Calculated properties

Q: What does a mean-field microkinetic model on r2SCAN+rVV10//rev-vdW-DF2 (worse than guessing on published processes) give for thermal ALD of NiSi on Ni/Si-terminated NiSi(111) from Ni(iPr-amd)2, then Si3H8 (doses: 10 Pa for 2 s then 100 Pa for 10 s, with 5 s purges, iPr-amd: N,N'-diisopropylacetamidinate) (remark: this model missed its lab check; growth from the precursor alone may be false; the precursor already loosens a ligand as it lands; the model has no sink for the precursor's carbon, so any that stays limits growth; no growth of NiSi, with solid SiC favoured; that may be false, as this functional puts deposition too far uphill)?
A: The net growth per cycle (GPC) of Ni at 100 °C is 0.00 atoms/nm², the net growth per cycle (GPC) of Si at 100 °C is 0.00 atoms/nm², the net growth per cycle (GPC) of Ni at 200 °C is 0.00 atoms/nm², the net growth per cycle (GPC) of Si at 200 °C is 0.00 atoms/nm², the net growth per cycle (GPC) of Ni at 300 °C is 0.00 atoms/nm² and the net growth per cycle (GPC) of Si at 300 °C is 0.00 atoms/nm².